compound, case, theory, remark, result
"organosilicate glass (SiCOH) in porous form (methyl:Si = 2:3, cell formula Si27C18O45H54)", "one HCl molecule, at the bottleneck of one simulation cell, centered 3.18 Å from the nearest atom of the unperturbed glass, shortest guest–host contact H···H 2.12 Å", transition-state theory on r²SCAN+rVV10, "not checked against measurements; the glass is a bond-switching model; the top is approximate, as no saddle converged; uncertain by an order of magnitude or more; a real film may be far more permeable", "log10 of the permeability in mol/(m s Pa) (that cell's, dilute gas, 200 °C) -12.1; log10 of the permeability in mol/(m s Pa) (that cell's, dilute gas, 400 °C) -12.5"
m-hafnia, "B_i, q = 0, S = 1/2, approximately C1 symmetry", r²SCAN on HSE06 geometries, this charge is never the stable one, net spin on all the B atoms 0.42 electrons; net spin on all the Hf atoms 0.28 electrons; net spin on all the O atoms 0.30 electrons
Si-terminated CoSi2(111) with one Co atom 0.7 Å below the surface replaced by Ti, -, rev-vdW-DF2, this method missed its lab check on pure metals; the thin clean slab is slightly more stable with its upper planes slid, "substitution energy (Ti taken from solid Ti, Co returned to ferromagnetic solid Co) 0.91 eV"
acid attack by aqueous H3O⁺ on the silicon nitride model cluster SiF3-NH2 with hydrolysis of its Si–N bond, "explicit solvation by 3 further H2O, 1 mol dm⁻³ etchant, by an associative mechanism", DLPNO-CCSD(T)/CBS//B3LYP-D4 plus ωB97M-V/SMD solvation, "this method missed its lab check; a structure keeps a stray imaginary mode; probably too high, as the hydronium must stay beside the bond", "Gibbs energy of the third transition state relative to the separated reactants (H transfer, 25 °C) -9.1 kJ/mol"
free-standing (0001) film of 4 cation layers cut from hexagonal (P-3m1) La2O3, "Miller indices referred to a 3.9 × 3.9 × 6.1 Å cell, 2×2 surface cell, 7 H2O adsorbed per 53 Å² cell on each surface", r²SCAN on r²SCAN+rVV10 geometries, "the same calculation in r2SCAN+rVV10 missed its lab check; the film left that phase as it relaxed, and what it became depends on the search; the phase may yet survive in DFT", "energy change from the bare film (per H2O taken up, negative if favorable) -1.068 eV"
pristine NiAl(110), "I atom (bonded to 2 Ni of the surface; one of 2 alike) of intact adsorbed SiH2I2, 1.08 nm⁻² coverage", r²SCAN ΔSCF on r²SCAN+rVV10 geometries, "its lab check passed, but had no case like this; partly dissociated, with a bond stretched by over 18%", "core-level I 3d5/2 binding energy (from the Fermi level, calibrated to one measured line) 620.03 eV"
the gas-phase dissociation AlH2(SH) → AlH2 + SH, -, ωB97M-V//ωB97X-D3(BJ), not checked against measurements, bond dissociation energy at 0 K 4.18 eV
gas-phase reaction Ru(thd)2(CO)2 → Ru(thd)2(CO) + CO, "thd: 2,2,6,6-tetramethyl-3,5-heptanedionato", a collision-limit estimate on ωB97M-V//PBE0-D3(BJ), not checked against measurements, log10 of an upper bound on the high-pressure rate constant in s⁻¹ (200 °C) -0.1; log10 of an upper bound on the high-pressure rate constant in s⁻¹ (300 °C) 3.1; log10 of an upper bound on the high-pressure rate constant in s⁻¹ (400 °C) 5.3